{"compound": "trigonal CdSr2S3", "space_group": "P-3m1", "method": "r2SCAN meta-GGA", "net spin moment [μ_B/atom]": 0.00}
{"compound": "rhombohedral AgLa4Na3Te8", "space_group": "R3m", "method": "r2SCAN+rVV10", "net spin moment [μ_B/atom]": 0.00}
{"compound": "monoclinic Ta2TiCa2RbCsO10", "space_group": "P21", "method": "r2SCAN meta-GGA", "net spin moment [μ_B/atom]": 0.00}
{"compound": "cubic BiAc3O", "space_group": "Pm-3m", "method": "r2SCAN+rVV10", "net spin moment [μ_B/atom]": 0.00}
{"compound": "CsPt3S4", "space_group": "P6/mmm", "method": "DFT (PBEsol)", "net spin moment [μ_B/atom]": 0.00}
{"compound": "trigonal In2Hf5B8", "space_group": "P-3m1", "method": "r2SCAN meta-GGA", "net spin moment [μ_B/atom]": 0.00}
{"compound": "rhombohedral Nb3BiLi12O16", "space_group": "R3m", "method": "r2SCAN meta-GGA", "net spin moment [μ_B/atom]": 0.00}
{"compound": "cubic CuTi8C3N4", "space_group": "P4332", "method": "r2SCAN meta-GGA", "net spin moment [μ_B/atom]": 0.00}
{"compound": "rhombohedral NdKTe2", "space_group": "R-3m", "method": "r2SCAN+rVV10", "remark": "4f moments left out", "net spin moment [μ_B/atom]": 0.00}
{"compound": "rhombohedral Ni16Lu3Ca3Ge7", "space_group": "R3m", "method": "r2SCAN meta-GGA", "net spin moment [μ_B/atom]": 0.00}
{"compound": "Rb5SiO4(OH)", "space_group": "C2/m", "method": "r2SCAN meta-GGA", "net spin moment [μ_B/atom]": 0.00}
{"compound": "triclinic InZn3CuS5", "space_group": "P1", "method": "r2SCAN meta-GGA", "net spin moment [μ_B/atom]": 0.00}
{"compound": "orthorhombic In2VO8P", "space_group": "Amm2", "method": "r2SCAN meta-GGA", "net spin moment [μ_B/atom]": 0.00}
{"compound": "cubic nickel orthotitanate", "space_group": "Fd-3m", "method": "r2SCAN+U", "net spin moment [μ_B/atom]": 0.57}
{"compound": "orthorhombic ordered In0.4Al0.6P", "space_group": "Cmc21", "method": "r2SCAN meta-GGA", "net spin moment [μ_B/atom]": 0.00}
{"compound": "Ga3BN4", "space_group": "Cm", "method": "r2SCAN+rVV10", "net spin moment [μ_B/atom]": 0.00}
{"compound": "hexagonal Sn3Ta9N4", "space_group": "P63/mcm", "method": "DFT (PBEsol)", "net spin moment [μ_B/atom]": 0.00}
{"compound": "Co4SbTe7", "space_group": "P3m1", "method": "r2SCAN+rVV10", "net spin moment [μ_B/atom]": 0.00}
{"compound": "cubic ordered Ge0.25Si0.75C", "space_group": "P-43m", "method": "r2SCAN+rVV10", "net spin moment [μ_B/atom]": 0.00}
{"compound": "tetragonal Cr3CaNa4O12", "space_group": "I-42d", "method": "r2SCAN meta-GGA", "net spin moment [μ_B/atom]": 0.00}
{"compound": "Pt5Sn2", "space_group": "P4/mmm", "method": "r2SCAN meta-GGA", "net spin moment [μ_B/atom]": 0.00}
{"compound": "tetragonal ZnRuNi6", "space_group": "I41/amd", "method": "r2SCAN meta-GGA", "net spin moment [μ_B/atom]": 0.26}
{"compound": "TlGaO3", "space_group": "Pna21", "method": "HSE06 hybrid DFT", "net spin moment [μ_B/atom]": 0.00}
{"compound": "MoRh2Pt6", "space_group": "P-31m", "method": "r2SCAN meta-GGA", "net spin moment [μ_B/atom]": 0.00}